First-principles data

Crystal & Symmetry & System & Functional & Theoretical bandgap [eV] \\
\hline
In2SSeTe & R3m & - & PBE+D3 & 0.00 \\
CoNi3 & Cmmm & -2% (001) biaxial strain & r2SCAN & 0.00 \\